Computed values

r2SCAN predicts that orthorhombic SrLaSi₂ (Amm2) has a compression modulus of 56 GPa.

r2SCAN gives La2CuO4 (Cmce) a compression modulus of 135 GPa. When it is measured, the bulk modulus is 122 GPa (ceramic, corrected to zero porosity).

r2SCAN gives ferruccite (NaBF4) (Cmcm) a compression modulus of 29 GPa.

r2SCAN predicts that tetragonal MoPt₈ (I4/mmm) has a compression modulus of 277 GPa.

r2SCAN gives tetragonal TiW₂Rh₉ (P4/mmm) a compression modulus of 287 GPa.

r2SCAN predicts that monoclinic Ag₂ZnF₆ (P2₁/c) has a compression modulus of 47 GPa.

r2SCAN gives NaCuTiS3 (Pnma) a compression modulus of 47 GPa.

r2SCAN gives cubic HfTiZn₄ (F-43m) a compression modulus of 120 GPa.

r2SCAN+rVV10 predicts that monoclinic BaAg₂Se₂ (C2/c) has a compression modulus of 43 GPa.

r2SCAN gives trigonal AgNbWO₆ (P-31c) a compression modulus of 83 GPa.

r2SCAN gives tetragonal Ti₂TaRu₃ (P4/mmm) a compression modulus of 242 GPa.

r2SCAN predicts that tetragonal La₆AgIn (I4/mmm) has a compression modulus of 37 GPa.

r2SCAN predicts that tetragonal MoPd₃Pt₄ (I4/mmm) has a compression modulus of 239 GPa.

r2SCAN gives SrRu2GeP (I4mm) a compression modulus of 86 GPa.

r2SCAN gives tetragonal HfTiCu (P4/nmm) a compression modulus of 129 GPa.

r2SCAN+rVV10 gives NH4HF2 (Pmna) a compression modulus of 29 GPa.

r2SCAN gives SrCaMg4 (F-43m) a compression modulus of 29 GPa.

r2SCAN predicts that TiTaMnCo (P4mm) has a compression modulus of 204 GPa.

r2SCAN gives tetragonal SrRhGa₅ (P4/mmm) a compression modulus of 69 GPa.

r2SCAN predicts that triclinic Na₃LiTeO₅ (P-1) has a compression modulus of 65 GPa.

r2SCAN gives tetragonal TiPd₆Ag (P4/mmm) a compression modulus of 172 GPa.

r2SCAN+rVV10 predicts that triclinic C₉H₁₆DyNaO₉ (P-1) has a compression modulus of 13 GPa.

r2SCAN+rVV10 gives tetragonal KHCl₂ (I4/mcm) a compression modulus of 19 GPa.

r2SCAN gives ε-vanadium oxyphosphate (Cc) a compression modulus of 58 GPa.